prereaction complex for the ligand exchange Ti(C2H5)Cl3(g) + Zn(C2H5)2(g) → Ti(C2H5)2Cl2(g) + Zn(C2H5)Cl(g), total electron spin 0 / ωB97M-V//ωB97X-D3(BJ) (remark: not checked against measurements) / enthalpy change from the free reactants at 298 K -3.4 kJ mol⁻¹
an intermediate of the gas-phase ligand exchange Rh(acac)(cod) + AlCl3 → Rh(cod)Cl + Al(acac)Cl2, singlet, with both the old and the new bonds; acac: acetylacetonate, cod: 1,5-cyclooctadiene / ωB97M-V//ωB97X-D3(BJ) (remark: not checked against measurements) / enthalpy change from the free reactants at 298 K -160.0 kJ mol⁻¹
exit-channel complex of the gas-phase ReF6 + Zn(C2H5)2 → Re(C2H5)F5 + Zn(C2H5)F ligand exchange, total electron spin 1/2 / PBE0-D3(BJ)//ωB97X-D3(BJ) (remark: not checked against measurements; strong spin-orbit coupling is left out) / enthalpy change from the free reactants at 298 K -128.1 kJ mol⁻¹
RhCl3···Cl2 precursor complex on the gas-phase oxidative-addition pathway to RhCl5, total electron spin 0 / PW6B95-D3(BJ)//ωB97X-D3(BJ) (remark: not checked against measurements; a ground state's spin is unsure) / enthalpy change from the free reactants at 298 K -39.3 kJ mol⁻¹
initial complex formed between Ti(NH2)3F and NH3 in the gas phase before protolytic cleavage to Ti(NH2)4 and HF, total electron spin 0 / ωB97M-V//ωB97X-D3(BJ) (remark: not checked against measurements) / enthalpy change from the free reactants at 298 K -37.1 kJ mol⁻¹
initial complex formed between Hf(CH3O)3(OH) and H2O in the gas phase before protolytic cleavage to Hf(CH3O)2(OH)2 and CH3OH, total electron spin 0 / PBE0-D3(BJ)//ωB97X-D3(BJ) (remark: not checked against measurements) / enthalpy change from the free reactants at 298 K -46.0 kJ mol⁻¹
product complex of the gas-phase ligand exchange Cu(dmap)2 + Al(CH3)2Cl → Cu(dmap)Cl + Al(dmap)(CH3)2, doublet; dmap: 1-dimethylamino-2-propoxide / r²SCAN-D4//ωB97X-D3(BJ) (remark: not checked against measurements) / enthalpy change from the free reactants at 298 K -227.9 kJ mol⁻¹
protonolysis intermediate (SiBr(NH2)3 + NH3 → Si(NH2)4 + HBr, gas phase), singlet state, with the old H-N and the new Si-N as its only reacting bonds / r²SCAN-D4//ωB97X-D3(BJ) (remark: not checked against measurements) / enthalpy change from the free reactants at 298 K -21.5 kJ mol⁻¹
exit-channel complex of the gas-phase CoCl2 + Zn(C2H5)2 → Co(C2H5)Cl + Zn(C2H5)Cl ligand exchange, multiplicity = 4 / r²SCAN-D4//ωB97X-D3(BJ) (remark: not checked against measurements) / enthalpy change from the free reactants at 298 K -130.3 kJ mol⁻¹
the product complex of the gas-phase ligand exchange WO(CH3)F3 + Al(CH3)3 → WO(CH3)2F2 + Al(CH3)2F, singlet / PBE0-D3(BJ)//ωB97X-D3(BJ) (ωB97X-V for some structures) (remark: not checked against measurements) / enthalpy change from the free reactants at 298 K -159.2 kJ mol⁻¹
reactant complex of the gas-phase abstraction Rh(EtCp)(CO)2 + F → Rh(cyclo[C(CH2CH2)CHCHCHCH])(CO)2 + HF, total electron spin 1/2 / ωB97M-V//ωB97X-D3(BJ) (remark: not checked against measurements) / enthalpy change from the free reactants at 298 K -199.3 kJ mol⁻¹
initial complex formed between CoCl2 and CH3OH in the gas phase before protolytic cleavage to Co(CH3O)Cl and HCl, multiplicity = 4 / r²SCAN-D4//ωB97X-D3(BJ) (remark: not checked against measurements) / enthalpy change from the free reactants at 298 K -86.1 kJ mol⁻¹